DFT results

The reaction O-H* + Hf(NO3)4 → O-Hf(NO3)3* + HNO3 at a full inhibitor layer of bis(dimethylamino)dimethylsilane (bound by SiMe2(NMe2)2 + H* → SiC4H12N* + C2H7N; 1.7 per nm²) on amorphous HfO2 with 6.7×10¹⁴ OH/cm² (1.19 nm² surface unit cell) was studied in r²SCAN+rVV10 (remark: an unconfirmed saddle; one patch of a glass that a learned potential made), where its shorter of the two reacting H-O distances at the TS equals 0.99 angstrom, its d_long(H-O) of the reacting pairs at the TS equals 2.33 angstrom, its shortest reacting Hf–O bond distance in the transition-state structure, of 3 equals 2.12 angstrom and its TS Hf–O distance (reacting, longest of 3) equals 3.69 angstrom. The reaction Hf(NMe2)4 → Hf(NMe2)3* + NMe2* (Hf(NMe2)4 = tetrakis(dimethylamido)hafnium) at a full inhibitor layer of CF3C2H4SH (bound by CF3C2H4SH → C3H4SF3* + ½ H2; 5.7 per nm²), less one molecule per cell, on bare (0001) face of ruthenium (1.57 nm² periodic slab, gas held at 10 Pa) was studied in transition-state theory on rev-vdW-DF2//r²SCAN+rVV10 (remark: not checked against measurements; a surface atom is drawn up, over an unknown barrier; from a constrained structure, not a true saddle; the final products' energy is unknown; the reference layer relaxed to a lower form; with estimated vibrations), where its log10(net TOF / s⁻¹) at 150 °C, without competing reactions equals -81.4, its log10(net TOF / s⁻¹) at 250 °C, without competing reactions equals -67.1 and its log10(net TOF / s⁻¹) at 350 °C, without competing reactions equals -57.4. Within transition-state theory on rev-vdW-DF2//r²SCAN+rVV10, Mo(CO)6 adsorbed on a full inhibitor layer of butylamine (bound by BuNH2 → C4H10N* + ½ H2; 5.6 per nm²) on bare TiN(100) slab (1.78 nm² periodic slab, gas held at 10 Pa) (remark: not checked against measurements; its electronic state is in doubt; with estimated vibrations) is found to have a log10(θ) at adsorption-desorption equilibrium for the intact molecule, 250 °C, reactions ignored of -10.9. The reaction Ru(tmm)(CO)3 → Ru(tmm)(CO)2* + CO* (Ru(tmm)(CO)3 = tricarbonyl(trimethylenemethane)ruthenium) at a full inhibitor layer of butylamine (bound by BuNH2 → C4H10N* + ½ H2; 6.1 per nm²) on bare (111) face of copper (1.48 nm² periodic slab, gas held at 10 Pa) was studied in transition-state theory on rev-vdW-DF2//r²SCAN+rVV10 (remark: not checked against measurements; a surface atom is drawn up, over an unknown barrier; from a constrained structure, not a true saddle; with estimated vibrations), where its common logarithm of the forward reaction rate coefficient (per second, from the adsorbed state) at 250 °C equals -34.4. Within r²SCAN+rVV10, dicarbonyl(methylcyclopentadienyl)(nitrosyl)molybdenum adsorbed on a full inhibitor layer of aniline (bound by aniline → C6H6N* + ½ H2; 2.7 per nm²) on bare (110) face of tungsten (1.48 nm² surface unit cell) is found to have a nearest-neighbor distance from the molecule's H to inhibitor C of 2.58 angstrom, a vertical position of the precursor's Mo atom relative to the topmost non-hydrogen atom of the unperturbed layer, positive above of 1.2 angstrom and a net Bader charge of the adsorbed molecule of -0.04 e. The reaction O-H* + Mn(iPr-amd)2 → O-Mn(iPr-amd)* + HiPr-amd (Mn(iPr-amd)2 = bis(N,N'-diisopropylacetamidinato)manganese) at a full inhibitor layer of (dimethylamino)trimethylsilane (bound by SiMe3(NMe2) + H* → SiC3H9* + C2H7N; 2.8 per nm²) on amorphous SiO2 with 4.1×10¹⁴ OH/cm² (1.45 nm² periodic slab, gas held at 10 Pa) was studied in transition-state theory on ωB97M-V//r²SCAN+rVV10 (remark: not checked against measurements; a higher saddle may lie on the way; one patch of a glass that a learned potential made; the slab has a lower form; with estimated vibrations), where its Arrhenius activation energy of the reaction from the adsorbed state at 250 °C equals 2.78 eV, its common logarithm of the forward reaction rate coefficient (per second, from the adsorbed state) at 250 °C equals -17.5, its base-10 logarithm of the reverse rate coefficient in s⁻¹ at 250 °C equals 0.0 and its log10 of the reactive sticking probability at 250 °C equals -28.2.